Task: estimate the hybrid DFT (HSE06) result for Ba3Zn2NiO6 in C2.
Answer: density 5.757 g/cm³, mean distance to the nearest neighbour 2.107 Å, lattice constant a 10.26 Å, lattice constant b 5.814 Å, lattice constant c 6.747 Å and β of the conventional cell 90.90 °

Task: estimate the DFT (PBEsol) result for Co5RhNi5 in P1.
Answer: density 9.701 g/cm³, mean distance to the nearest neighbour 2.435 Å, lattice constant a 4.288 Å, lattice constant b 5.543 Å, lattice constant c 5.555 Å and mean distance from Rh to its 12 nearest neighbours 2.504 Å